First-principles data

crystal; theory; remark; Eth (thermochemical, 0 K) [eV]
gas-phase DEA channel Ir(SiH3)(CO)4 + e⁻ → Ir(CO)4⁻ + SiH3; ωB97M-V//ωB97X-D3(BJ); not checked against measurements; 0.22